SrHBr3 (Pna21, #33) was studied in r²SCAN+rVV10, where its electron effective mass equals 0.37 m₀.

Within r²SCAN+rVV10, C16H13ClO2 (P21, #4) is found to have a number of 2p electrons per carbon atom in filled states of 2.8, a barycentre of the filled part of the C 2p band referenced to the valence band edge Ev of -5.04 eV, a number of 1s electrons per hydrogen atom in filled states of 0.7, a barycentre of the filled part of the H 1s band referenced to the valence band edge Ev of -6.05 eV, a number of 2p electrons per oxygen atom in filled states of 4.6 and a barycentre of the filled part of the O 2p band referenced to the valence band edge Ev of -4.39 eV.